Computed values

Task: estimate the DD-PBE0 result for a single F-for-O substitution in a low-density model of amorphous InGaZnO4 at 5.24 g/cm³ (O site with Ga–O = 1.82 Å and In–O = 2.15, 2.19 Å before defect formation, EF = E_CBM, chemical potentials from ½F2 and ½O2) (remark: a learned potential made the glass; not checked against measurements; one site in one model).
Answer: formation energy (charge +1) -0.37 eV

Q: What does DD-PBE0 on HSE06 geometries give for a vacancy of O next to a vacancy of O in hexagonal La2O3 in P-3m1 (charge -2, spin 1, on the O site with 6 La at a mean 2.73 Å and the O site with 4 La at a mean 2.39 Å, about Cs symmetry, nucleus: La with 6 O at 2.35 to 2.77 Å, 3.74 Å from the atom with the most spin)?
A: The net spin on the atom (in its Voronoi cell) is 0.112 electrons.